We ran GGA-PBEsol on tetragonal Ti₃NP in No. 140 and found that its density of states within about 0.2 eV of the Fermi energy is 0.692 states/eV per atom.
We ran HISS+SOC on monoclinic Sn₃GaPt₂Ca₂ in No. 8 (at 1.5 GPa) and found that its density of states within about 0.2 eV of the Fermi energy is 0.240 states/eV per atom.
When rhombohedral Fe₃Zn₂Ge in No. 166 (up-up-down spin configuration) is calculated with MS-B86bl, the density of states within about 0.2 eV of the Fermi energy is 0.568 states/eV per atom, the spin polarization near the Fermi level is -9.62 % and the maximum site-projected spin moment is 2.193 Bohr magnetons.
We ran GGA-PBEsol on MgScSi6 in P4/mmm (on the lattice of MgScGa6) and found that its density of states within about 0.2 eV of the Fermi energy is 0.366 states/eV per atom.